Computed values

1. B diffusion along the Σ13 (431)[-111] symmetric tilt grain boundary in bcc Mo: RPBE (remark: the same calculation in r2SCAN missed its lab check) activation energy for diffusion along [-111] (including any defect formation energy) 0.80 eV, activation energy for diffusion along [2-57] (including any defect formation energy) 2.47 eV, minimum activation energy over directions, referenced to bulk diffusion -0.40 eV, Q_gb,min − Q_bulk + E_seg -2.75 eV
2. H diffusion along the coincidence interface of Cu(111) with Ta-terminated WC-type TaN(0001), matched at 4:3 surface cells, rotated by 30°, TaN strained by -0.6% and -0.6%: PBEsol (remark: the same calculation in r2SCAN missed its lab check; an idealized interface) activation energy for diffusion along [-101] (including any defect formation energy) 0.47 eV, activation energy for diffusion along [1-21] (including any defect formation energy) 0.47 eV, minimum activation energy over directions, referenced to bulk diffusion 0.07 eV, Q_gb,min − Q_bulk + E_seg -0.50 eV
3. S diffusion along the coincidence interface of Cu(001) with TiN(001), coincidence-site match of 13:9 surface cells, θ = 33.7°, TiN strain 1.5%, 1.5%: RPBE (remark: the same calculation in r2SCAN missed its lab check; an idealized interface) activation energy for diffusion along [110] (including any defect formation energy) 0.78 eV, activation energy for diffusion along [-110] (including any defect formation energy) 0.78 eV, minimum activation energy over directions, referenced to bulk diffusion -0.50 eV, Q_gb,min − Q_bulk + E_seg -1.76 eV
4. W self-diffusion along the Σ3 (112)[1-10] symmetric tilt grain boundary in bcc W: r2SCAN (remark: this method missed its lab check) activation energy for diffusion along [1-10] (including any defect formation energy) 4.85 eV, activation energy for diffusion along [11-1] (including any defect formation energy) 4.60 eV, minimum activation energy over directions, referenced to bulk diffusion -0.89 eV
5. hydrogen grain boundary diffusion in fcc rhodium at the Σ9 (114)[1-10] symmetric tilt GB: r2SCAN (remark: this method missed its lab check) activation energy for diffusion along [1-10] (including any defect formation energy) 0.14 eV, activation energy for diffusion along [22-1] (including any defect formation energy) 0.60 eV, minimum activation energy over directions, referenced to bulk diffusion -0.23 eV, Q_gb,min − Q_bulk + E_seg -0.44 eV
6. Mg diffusion along the Σ9 (221)[1-10] symmetric tilt grain boundary in fcc Al: RPBE (remark: the same calculation in r2SCAN missed its lab check; may depend on the cell's width) activation energy for diffusion along [1-10] (including any defect formation energy) 0.65 eV, minimum activation energy over directions, referenced to bulk diffusion -0.53 eV, Q_gb,min − Q_bulk + E_seg -0.68 eV
7. diffusion of hafnium along the Σ3 (111)[1-10] symmetrical tilt grain boundary in face-centered cubic copper: r2SCAN (remark: this method missed its lab check) activation energy for diffusion along [1-10] (including any defect formation energy) 1.60 eV, activation energy for diffusion along [11-2] (including any defect formation energy) 1.60 eV, minimum activation energy over directions, referenced to bulk diffusion -0.04 eV, Q_gb,min − Q_bulk + E_seg 0.01 eV
8. Al diffusion along the Σ5 (001) twist GB in fcc Ir: r2SCAN (remark: this method missed its lab check) activation energy for diffusion along [310] (including any defect formation energy) 2.36 eV, activation energy for diffusion along [-130] (including any defect formation energy) 2.39 eV, minimum activation energy over directions, referenced to bulk diffusion -1.75 eV, Q_gb,min − Q_bulk + E_seg -1.94 eV